a short-circuited CoSi₂(111)/ZnO(0001)/CoSi₂(111) capacitor with a wurtzite film and Si-terminated electrodes (8 cation planes thick, fluorite-type CoSi2 strained to fit the film, abrupt single-domain model, planes counted from the interface that the polarization points away from) was studied in r²SCAN+rVV10 (remark: not checked against measurements; an electrode reconstructed), where its cation ⟨q_Bader⟩ in cation layer 1 equals 1.24 e, its cation ⟨q_Bader⟩ in cation layer 2 equals 1.24 e, its cation ⟨q_Bader⟩ in cation layer 3 equals 1.26 e, its cation ⟨q_Bader⟩ in cation layer 4 equals 1.26 e, its cation ⟨q_Bader⟩ in cation layer 5 equals 1.26 e and its cation ⟨q_Bader⟩ in cation layer 6 equals 1.26 e.

a shorted capacitor of polar (Pca21) Hf0.5Zr0.5O2 (001) between Pt(110) electrodes (8 cation planes thick, ordered alloy, fcc Pt strained to fit the film, abrupt single-domain model, polarization counted from cubic fluorite, planes counted from the interface that the polarization points away from) was studied in r²SCAN+rVV10 (remark: not checked against measurements; the electrode is strained by up to 5.7%; an electrode reconstructed), where its cation ⟨q_Bader⟩ in cation layer 1 equals 2.61 e, its cation ⟨q_Bader⟩ in cation layer 2 equals 2.67 e, its cation ⟨q_Bader⟩ in cation layer 3 equals 2.67 e, its cation ⟨q_Bader⟩ in cation layer 4 equals 2.67 e, its cation ⟨q_Bader⟩ in cation layer 5 equals 2.67 e and its cation ⟨q_Bader⟩ in cation layer 6 equals 2.67 e.